With PET-OMAD-S+D3(BJ) (machine-learned potential), we obtain for CsRb<sub>2</sub>Au<sub>3</sub>P<sub>2</sub> in No. 166 a bulk modulus B of 31 GPa.
Calculations on Co<sub>3</sub>PtSi<sub>8</sub> in No. 221 with HSE06 hybrid DFT yield a bulk modulus B of 199 GPa.
Calculations on SnGe<sub>2</sub>C in No. 160 with PET-OMAD-S (machine-learned potential) yield an elastic tensor component C<sub>44</sub> of 40.48 GPa, an isotropic Poisson ratio (VRH) of 0.259, an empirical Vickers hardness estimate of 7.693 GPa, a polycrystalline longitudinal sound velocity of 5.111 km/s, a v<sub>t</sub> (polycrystal) of 2.916 km/s and a θ<sub>D</sub>^el of 360.8 K.
Calculations on Ba<sub>2</sub>Sr<sub>2</sub>Zn<sub>4</sub>Si<sub>3</sub>Ge in No. 107 with PET-OMAD-S (machine-learned potential) yield an atomic volume of 23.7 Å^3/atom.
Calculations on LuCN<sub>2</sub>F in No. 63 (on the lattice of LaCN2F) with DFT-LDA yield a theoretical electronic band gap of 3.19 eV.
With SevenNet-l3i5 (machine-learned potential), we obtain for Ti<sub>6</sub>SnSb<sub>2</sub> in No. 189 (remark: doubtful: it relaxed to a cell whose proportions differ from the given one's by over 8%; without LO-TO splitting) a highest Γ-point phonon frequency of 269 cm-1.
Calculations on Ga<sub>2</sub>Al<sub>2</sub>As<sub>3</sub>P in No. 35 with r2SCAN meta-GGA yield a density of 4.205 g cm⁻³, a mean nearest-neighbour (NN) spacing of 2.411 Å, a unit-cell parameter a of 7.948 Å, a lattice parameter b of 7.948 Å, a lattice constant c of 5.616 Å and an average distance from the P site to its 4 nearest neighbors of 2.391 Å.
With DFT (PBEsol), we obtain for FeAlGe in No. 129 an atomic volume of 14.0 Å^3/atom.
With MS-B86bl, we obtain for Ag3AlB8 in P6/mmm (on the lattice of Mg3AlB8) a DOS within ~0.4 eV of E<sub>F</sub> of 0.228 states/eV per atom.
Calculations on VCu<sub>3</sub> in No. 221 with LDA (VWN) yield a DOS within ~0.2 eV of E<sub>F</sub> of 0.735 states/eV per atom, a ⟨v<sub>F</sub>⟩ of 3.223 10⁵ m/s, an electron spin polarization in an energy window around E<sub>F</sub> of -12.55 % and a highest spin moment of any atom of 1.963 Bohr magnetons.
Calculations on CCl<sub>2</sub>F<sub>2</sub> (dichlorodifluoromethane) in No. 43 with HLE17 yield a theoretical lowest direct band-gap energy E<sub>dir</sub> of 6.052 eV.
With MACE-MPA-0 (machine-learned potential), we obtain for Cs2RbTlPd2S4 in Cm a v<sub>t</sub> (polycrystal) of 1.413 km/s and a θ<sub>D</sub>^el of 152.2 K.